DFT results

cubic ordered NaTa₀.₅Nb₀.₅O₃ in Fm3̄m, at p = 12 GPa by r2SCAN (remark: doubtful) => shortest distance from Nb to another atom 1.938 Å